W(110), with half a layer of O in threefold hollows (2×1), MoOCl4 adsorbed, 1.13 nm² cell, gas at 10 Pa; transition-state theory on optB88-vdW//r2SCAN+rVV10 (remark: not checked against measurements; a structure isn't fully relaxed; includes a rearrangement of the surface); log10 of the equilibrium fractional coverage by the intact molecule, ignoring reactions (250 °C): 0.0
amorphous HfO₂ surface bearing 6.7 OH groups per nm², SiCl4 adsorbed, 10 Pa gas pressure, 1.19 nm² cell; transition-state theory on HSE06-D3(BJ)//r2SCAN+rVV10 (remark: not checked against measurements; one patch of a glass that a learned potential made); log10 of the equilibrium fractional coverage by the intact molecule, ignoring reactions (250 °C): -0.1
bare Cu(111) slab, dicarbonyl(cyclopentadienyl)(ethyl)ruthenium adsorbed on a full inhibitor layer of aniline (bound by aniline → C6H6N* + ½ H2; 5.4 per nm²), 10 Pa gas pressure, 1.48 nm² cell; transition-state theory on rev-vdW-DF2//r2SCAN+rVV10 (remark: not checked against measurements; with estimated vibrations); log10 of the equilibrium fractional coverage by the intact molecule, ignoring reactions (250 °C): -10.7
bare TiN(100), tricarbonyl(trimethylenemethane)ruthenium adsorbed on a full inhibitor layer of benzaldehyde (bound by benzaldehyde → benzaldehyde*; 2.2 per nm²), less one molecule per cell,, 1.78 nm² cell, gas at 10 Pa; transition-state theory on r2SCAN+rVV10 (remark: not checked against measurements; with estimated vibrations); log10 of the equilibrium fractional coverage by the intact molecule, ignoring reactions (250 °C): -5.1
amorphous Al2O3 with 7.2 OH per nm², bis(acetylacetonato)dicarbonylruthenium adsorbed, 2.22 nm² cell, gas at 10 Pa; transition-state theory on r2SCAN+rVV10 (remark: not checked against measurements; one patch of a glass that a learned potential made; the slab has a lower form); log10 of the equilibrium fractional coverage by the intact molecule, ignoring reactions (250 °C): -3.6
a-SiO₂ surface terminated by 4.1 Si-CH₃ nm⁻², bis(cyclopentadienyl)ruthenium adsorbed, 10 Pa gas pressure, 1.45 nm² cell; transition-state theory on r2SCAN+rVV10 (remark: not checked against measurements; one patch of a glass that a learned potential made; the slab may have a lower form); log10 of the equilibrium fractional coverage by the intact molecule, ignoring reactions (250 °C): -7.9
wurtzite CoO(0001) with 5.7 bridging OH per nm² (a model of native cobalt oxide), tricarbonyl(trimethylenemethane)ruthenium adsorbed on a full inhibitor layer of 3-hexyne (bound by hexyne + H* → C6H11*; 2.8 per nm²), 10 Pa gas pressure, 1.40 nm² cell; transition-state theory on rev-vdW-DF2//r2SCAN+rVV10 (remark: not checked against measurements; this method nearly closes the oxide's gap; with estimated vibrations); log10 of the equilibrium fractional coverage by the intact molecule, ignoring reactions (250 °C): -11.4
bare Ru(0001) slab, H2O adsorbed on a full inhibitor layer of 1,3-dimethylimidazol-2-ylidene (bound by IMe → C5H7N2* + ½ H2; 3.8 per nm²), 10 Pa gas pressure, 1.57 nm² cell; transition-state theory on rev-vdW-DF2//r2SCAN+rVV10 (remark: r2SCAN+rVV10 missed its lab check on layers' densities and losses; may be too slow, as its settled product isn't used); log10 of the equilibrium fractional coverage by the intact molecule, ignoring reactions (250 °C): -7.2